First-principles data

1. FrGd2CuS4 in Cmcm: r2SCAN+rVV10 mean spins with what they induce (Gd) 7 μB
2. Ba3Pd2Ag7 in R-3m: r2SCAN meta-GGA theoretical band gap 0.00 eV
3. Hf4PdC3 in R-3m: r2SCAN meta-GGA (remark: metallic, and in good metals electrons carry most of the heat) bulk over shear modulus 1.90, longitudinal sound speed 5.21 km/s, transverse sound speed 2.90 km/s, mean sound speed 3.23 km/s, Debye temperature 398 K, minimum lattice thermal conductivity 1.0 W/(m K)
4. PtGeF6 in C2/m: r2SCAN+rVV10 theoretical least direct gap with spin-orbit coupling 1.85 eV